Simulation summary

When CuAu-ordered Ga2SbAs (P-4m2) is calculated with GGA-PBE (remark: without LO-TO splitting), the ω_max(Γ) is 224 1/cm.